According to r²SCAN, the trigonal Cu3In2 (0001) surface (P-3m1) (10.8 Å thick film) has a mean distance to the nearest neighbour of 2.573 Å, a distance between the film's outermost nuclei of 9.038 Å and a shortest distance between two atoms of 2.542 Å.
At the r²SCAN level, the orthorhombic Hf3NbCN2 (010) surface (Imm2) (4.5 Å thick film) shows a mean distance to the nearest neighbour of 2.203 Å, a distance between the film's outermost nuclei of 2.642 Å and a shortest distance between two atoms of 2.142 Å.
According to r²SCAN, the tetragonal NbIr8 (110) surface (I4/mmm) (5.8 Å thick film) has a mean distance to the nearest neighbour of 2.659 Å, a distance between the film's outermost nuclei of 3.702 Å and a shortest distance between two atoms of 2.657 Å.
At the r²SCAN level, the monoclinic Pd2NiTe6 (010) surface (C2/m) (6.0 Å thick film) shows a mean distance to the nearest neighbour of 2.548 Å, a distance between the film's outermost nuclei of 4.166 Å and a shortest distance between two atoms of 2.448 Å.
At the r²SCAN level, the tetragonal YFe2BSi (100) surface (I4mm) (5.6 Å thick film) shows a mean distance to the nearest neighbour of 2.253 Å, a distance between the film's outermost nuclei of 3.995 Å and a shortest distance between two atoms of 2.064 Å.
At the r²SCAN level, the (10-10) surface of Pd2NiAu (R-3m) (4.0 Å film) shows a mean distance to the nearest neighbour of 2.555 Å, a distance between the film's outermost nuclei of 3.158 Å and a shortest distance between two atoms of 2.411 Å.
According to PBEsol, the orthorhombic Cr3GaC (110) surface (Cmcm) (5.4 Å thick film) (remark: doubtful) has a mean distance to the nearest neighbour of 1.996 Å, a distance between the film's outermost nuclei of 4.511 Å and a shortest distance between two atoms of 1.831 Å.
At the r²SCAN level, the (110) surface of BaHg2 (Imma) (8.6 Å film) shows a mean distance to the nearest neighbour of 3.169 Å, a distance between the film's outermost nuclei of 7.904 Å and a shortest distance between two atoms of 3.005 Å.